Within HSE, an O vacancy near the interface of GeO2 on Ge(001) (4.9 Å into the amorphous GeO2 from interface 2, at a site bonded to 2 Ge) (remark: one site in one model; one charge is only metastable; this method missed its lab check) is found to have a transition level above valence band of Ge (0/-1) of 1.16 eV, a transition level below conduction band of Ge (0/-1) of -0.50 eV, a transition level above valence band of amorphous GeO2 (0/-1) of 4.47 eV, a transition level below conduction band of amorphous GeO2 (0/-1) of 0.71 eV, a transition level above valence band of Ge (0/-2) of 0.71 eV and a transition level below conduction band of Ge (0/-2) of -0.05 eV.